Simulation summary

Calculations on platinum on the copper site in CuGeZr [No. 129] (1 in 8) with r2SCAN-L yield a density of states within about 0.4 eV of the Fermi level of 0.400 states/eV per atom.